parallel bilayer of GaSe-type AlSe on ZrS2 sliding from AbC AbbA to AbC BccB stacking, sites lettered from the bottom, anions in capitals, strained to a common lattice | r2SCAN+rVV10 (remark: not checked against measurements) | sliding barrier (out of AbC AbbA stacking) 18.43 meV per unit cell | sliding barrier per area (out of AbC AbbA stacking) 1.546 meV/Å² | sliding barrier (out of AbC BccB stacking) 7.51 meV per unit cell | peak interlayer shear stress (out of AbC AbbA stacking) 327 MPa
V_O + NH near the interface of a-SiO2 on a-InGaZnO4 (model no. 2), 1.3 Å into the amorphous InGaZnO4 from interface 2 | HISS (remark: one site in one model; a lower structure may be missing; the passivant doesn't stay bonded at the defect; includes a wider rearrangement of the stack; an unsure charge correction; not checked against measurements) | passivation reaction energy (negative if exothermic) exchanging atoms with N2 molecules and H2 molecules (Fermi level at mid-gap of amorphous InGaZnO4) -2.47 eV | passivation reaction energy (negative if exothermic) from NH3, releasing H2 (Fermi level at mid-gap of amorphous InGaZnO4) -1.24 eV
bare wurtzite ZnO(10-10), reaction ZrCl4 → ZrCl3* + Cl* (dissociative adsorption), 1.34 nm² cell | HSE06-D3(BJ)//r2SCAN+rVV10 | calculated gap of the thin slab with its surface states (before the step) 2.51 eV | highest occupied level of the slab (before the step, relative to vacuum) -6.72 eV | lowest unoccupied level of the slab (before the step, relative to vacuum) -4.21 eV | calculated gap of the thin slab with its surface states (at the transition state) 2.56 eV | calculated gap of the thin slab with its surface states (with the products adsorbed) 2.55 eV
the aqueous cleavage of the Si-N bond of Si(OPO(OH)2)(OH)2-NHSiH3 (a cluster model of nitride in phosphoric acid) by water (helped by NH3), 3 further explicit waters, etchant at 1 mol/L, associative path | PBE0-D3(BJ)/SMD//B3LYP-D4 (remark: this method missed its lab check; the change with temperature is unreliable; ωB97M-V's Si-N barriers are far below those from measured etch rates) | log10 of the Eyring rate per bond in s⁻¹ (80 °C, 1 mol/L of etchant) 4.3
interstitial O in the SiO2/Si(111) interface region, 0.7 Å into the Si from interface 2, bonded to 2 Si at charge 0, bonded to 2 Si at charge -2, Fermi level at the VBM of Si, against O2 molecules | HSE06 (remark: one site in one model; its rebonding leaves an atom further out short of a bond; its depth differs with its charge; not checked against measurements) | formation energy (charge -1) 0.08 eV | formation energy (charge -2) 1.46 eV
clean (110) face of SnO2 in the tetragonal rutile structure, etch step *SnF + HF(g) → *SnF-F + H (on 1 O) (HF splitting its H-F bond; once the site has reacted with 1 HF), 1.29 nm² cell | r2SCAN+rVV10 (remark: not checked against measurements; a barrierless path may exist; a higher saddle may lie on the way; sensitive to the slab's thickness) | activation barrier (from the adsorbed state) 0.85 eV | transition-state energy (relative to the separated reactants) -0.35 eV | reverse barrier 0.20 eV
CdTe (F-43m) with As on 1.56% of the Te sites (2.3×10²⁰ cm⁻³), periodic array of neutral dopants, at the undoped r2SCAN+rVV10 lattice, no spin-orbit coupling | TASK on r2SCAN geometries (remark: not checked against measurements) | band velocity relative to the undoped band's (corrected for the array's band folding, at the Fermi surface) 0.92 | spectral weight kept by the unfolded band (at the Fermi surface) 83 % | share of the band on As (at the Fermi surface) 6.4 % | share of the band on the replaced atom before doping (at the Fermi surface) 1.3 %
tantalum (Ta) (#136), vacancy-trapped helium, the lowest of the inequivalent Ta sites, He next to 2 Ta | r2SCAN+rVV10 on rescaled r2SCAN geometries (remark: not checked against measurements) | binding energy of interstitial He to the vacancy (positive if they attract, without zero-point energy) 1.48 eV | binding energy of interstitial He to the vacancy (positive if they attract, with zero-point energy from r2SCAN) 1.50 eV
the aqueous cleavage of the Si-N bond of Si(NH2)F2-NHSiH3 (a cluster model of silicon nitride) by H2PO4⁻, 3 further explicit waters, etchant at 1 mol/L, associative path | ωB97M-V/SMD//B3LYP-D4 (remark: this method missed its lab check) | Gibbs energy of the third intermediate relative to the separated reactants (adduct, 25 °C) -15.6 kJ/mol | Gibbs energy of the fourth transition state relative to the separated reactants (2 H transfers, 25 °C) -15.1 kJ/mol | Gibbs energy of the fourth intermediate relative to the separated reactants (adduct, 25 °C) -58.7 kJ/mol | Gibbs energy of the fifth transition state relative to the separated reactants (Si-N breaks, 25 °C) -28.9 kJ/mol | Gibbs energy of the product complex relative to the separated reactants (25 °C) -56.1 kJ/mol
θ-TaN (P-6m2), C migration by the vacancy mechanism, path: the lowest for long-range travel within one plane, on N's site, paired with a vacancy of N | r2SCAN (remark: not checked against measurements) | migration barrier 4.67 eV
cubic diamond (carbon), substitutional Li, charge -2, spin 1/2, about C3v symmetry, nucleus: C with 4 C at 1.53 to 1.55 Å, 2.4 Å from the atom with the most spin, mean of 3 alike | DD-PBE0 on HSE06 geometries | isotropic ¹³C hyperfine coupling a 26.2 MHz | axial ¹³C hyperfine coupling b (A∥ = a + 2b) 3.98 MHz | net spin on the atom (in its Voronoi cell) 0.030 electrons
In-Ga-Zn oxide (amorphous, 1:2:1 metal atomic ratio), O atom (bonded to 2 In and 1 Ga; 2.57 Å from the defect) at an O vacancy holding one H (charge -1; as H on metal; the missing O was bonded to 2 In and 1 Ga; nearest metals Zn at 1.6 Å, Ga at 1.7 Å, In at 2.3 Å, In at 2.5 Å and In at 3.7 Å) | HSE06 on r2SCAN geometries (remark: such values missed their lab check; a learned potential made the glass; metals trap two of the electrons, and in HSE06 such forms are almost never as stable as charge +1) | quadrupole coupling C_Q of ¹⁷O -3.83 MHz
amino-functionalized (001) facet of monoclinic-phase HfO2, carrying 3.8 NH2 bridges and 3.8 OH bridges per nm², C atom (in C8H25N4Sn; bonded to 3 H and N; 1.7 Å above the adsorbate-free surface's top heavy atom; one of 6 alike) of reacted Sn(NMe2)4 (turned into C8H25N4Sn (with H from the slab, on Hf and N)), coverage 0.95 per nm² | HSE06 ΔSCF on r2SCAN+rVV10 geometries (remark: not checked against measurements; the surface is metastable, as it has a lower form; other products may be lower) | core-level C 1s binding-energy shift (relative to C bonded to 3 H and N in gaseous Sn(NMe2)4) -1.32 eV
the aqueous cleavage of the Si-Si bond of Si(OH)3-Si(SiH3)3 (a cluster model of silicon) by OH⁻, 3 further explicit waters, etchant at 1 mol/L, associative path | LC-ωPBE-D3(BJ)/SMD//B3LYP-D4 (remark: this method missed its lab check) | Gibbs energy of the reactant complex relative to the separated reactants (25 °C) -12.2 kJ/mol | Gibbs energy of the first transition state relative to the separated reactants (Si-O forms and H transfer, 25 °C) 44.2 kJ/mol | Gibbs energy of the first intermediate relative to the separated reactants (adduct, 25 °C) 10.4 kJ/mol | Gibbs energy of the second intermediate relative to the separated reactants (with the bond broken and a new group on the center, 25 °C) -28.7 kJ/mol | Gibbs energy of the third transition state relative to the separated reactants (H transfer, 25 °C) -14.0 kJ/mol | Gibbs energy of the product complex relative to the separated reactants (25 °C) -88.3 kJ/mol
pristine Pt(111), surface Pt atom (bonded to 9 Pt, and to C of the adsorbate; 0.2 Å above the adsorbate-free surface's top heavy atom; one of 6 alike) beside reacted dicobalt hexacarbonyl tert-butylacetylene (split into C12H9Co2O6 (on Pt) and H (on Pt)), coverage 0.94 per nm² | PBEsol ΔSCF on r2SCAN+rVV10 geometries (remark: its lab check passed, but had no case like this; other products may be lower) | core-level Pt 4f7/2 binding energy (from the Fermi level, calibrated to one measured line) 71.49 eV | core-level Pt 4f7/2 binding-energy shift (relative to the substrate's own line) 0.43 eV
α-cristobalite SiO2(101) with 4.9 single silanols per nm², Ni atom (in a molecule with no bond to the surface; bonded to 4 O) of intact adsorbed Ni(acac)2, coverage 0.61 per nm² | HSE06 ΔSCF on r2SCAN+rVV10 geometries (remark: its lab check passed, but had no case like this; its calibration, in a metal, may not carry over; functionals disagree widely; less sure for a transition metal in a compound) | core-level Ni 2p3/2 binding energy (from the vacuum level of the adsorbate-free surface, calibrated to one measured line) 861.88 eV
Ge(100)-(2×1), with one OH and one H on each dimer, and every OH on the same side of the row, O atom (in C5H2F6O2; bonded to H and C; accepting an H bond from O, donating an H bond to O) of reacted hexafluoroacetylacetone (enol) (turned into C5H3F6O3 (with OH from the slab, on Ge)), coverage 0.78 per nm² | HSE06 ΔSCF on r2SCAN+rVV10 geometries (remark: its lab check passed, but had no case like this; other products may be lower) | core-level O 1s binding energy (from the vacuum level of the adsorbate-free surface, calibrated to one measured line) 538.31 eV
gaseous 1,3-C4F6, name: hexafluoro-1,3-butadiene | binary-encounter-Bethe (BEB) theory on G0W0 levels//ωB97X-D3(BJ) (remark: not checked against measurements) | total electron-impact ionization cross section at 12 eV 0.194 Å² | total electron-impact ionization cross section at 15 eV 0.648 Å² | total electron-impact ionization cross section at 20 eV 2.06 Å² | total electron-impact ionization cross section at 30 eV 5.93 Å² | total electron-impact ionization cross section at 50 eV 10.4 Å² | total electron-impact ionization cross section at 70 eV 12.3 Å²
Ir(EtCp)(chd) adsorbed on Ir(211) precovered with 5.5 H per nm², 1.82 nm² cell, chd: 1,3-cyclohexadiene | RPBE//rev-vdW-DF2 (remark: the same calculation in rev-vdW-DF2 missed its lab check on clean surfaces; an adsorbate's ring lies on the surface, and has nearly left its metal) | adsorption energy (negative if bound) -0.32 eV | change in adsorption energy from the clean surface (positive if weaker) 1.59 eV
4H-SiC (P63mc) with Pb on 6.25% of the Si sites (3.0×10²¹ cm⁻³), periodic array of neutral dopants, site beside 4 C (hexagonal), at the undoped r2SCAN lattice, site symmetry 3m, no spin-orbit coupling | HSE06 on r2SCAN geometries (remark: not checked against measurements; another form is close in energy, and other methods may prefer it) | number of free carriers per dopant in the host's bands 0.00 | calculated gap between the doped cell's filled and empty bands (at the sampled k-points) 2.659 eV
4H-silicon carbide, Re on the C site, 4H polytype, quasi-cubic (k) C site, charge +3, Re relaxed off the site, no free-carrier scattering, 1e20 defects/cm³, 300 K, relaxation-time approximation | PBEsol (partly with r2SCAN force constants) + T-matrix and Boltzmann transport (remark: the same calculation in r2SCAN missed its lab check on dopants that give free carriers; the defect's scattering is probably a little low; from a small supercell, whose images affect the defect strongly) | phonon frequency (below which 50% of the heat is carried) 2.0 THz | phonon mean free path (below which 50% of the heat is carried) 730 nm
InAs (space group F-43m) doped with 5.6×10²⁰ cm⁻³ Mn occupying 3.12% of the In sublattice, periodic array of neutral dopants, at the undoped r2SCAN+rVV10 lattice, no spin-orbit coupling | r2SCAN (remark: the same calculation in HSE06 missed its lab check) | calculated change in the band gap (undoped host with as many holes in jellium) 0.010 eV | rise of the absorption edge (undoped host with as many holes in jellium) 0.405 eV | optical effective mass (undoped host with as many holes in jellium) 0.476 m_e | unscreened plasma energy (undoped host with as many holes in jellium) 1.27 eV
β-gallium oxide (#12), Rh on the Ga site, octahedral Ga site, neutral, 1e20 defects/cm³ | PBEsol (partly with r2SCAN force constants) + T-matrix and Boltzmann transport (remark: the same calculation in r2SCAN missed its lab check) | mean phonon-defect scattering rate (1.5 THz) 0.56 ns⁻¹ | mean phonon-defect scattering rate (2 THz) 2.0 ns⁻¹ | mean phonon-defect scattering rate (3 THz) 7.8 ns⁻¹ | mean phonon-defect scattering rate (4 THz) 22 ns⁻¹ | mean phonon-defect scattering rate (6 THz) 30 ns⁻¹
amorphous Ga-Zn oxide (Ga:Zn = 1:2), O atom (bonded to 1 Ga and 2 Zn; 2.82 Å from the defect) at interstitial H (charge +1; as a hydroxyl; nearest metals Zn at 2.3 Å, Zn at 2.5 Å, Ga at 2.6 Å, Zn at 2.8 Å and Zn at 2.9 Å) | r2SCAN (remark: not checked against measurements; a learned potential made the glass; without the cell's charged background, about 0.2 eV higher per unit of positive charge; with the core hole its sign may differ) | initial-state O 1s binding-energy shift (relative to its element's mean in the defect-free film) 0.06 eV | initial-state O 1s binding-energy shift (relative to the same atom without the defect) 0.17 eV